| Compound | Space group | Method | Heat of formation [eV atom⁻¹] |
|---|---|---|---|
| YCe3N4 | Cmmm, #65 | r2SCAN | -1.7 |
| ScNaFr2F6 | Fm-3m, #225 | r2SCAN | -3.5 |
| LuNaCs2At6 | Fm-3m, #225 | r2SCAN+rVV10 | -1.4 |
| C10H22CoN4O16P4 | P-1, #2 | r2SCAN+U+rVV10 | -0.9 |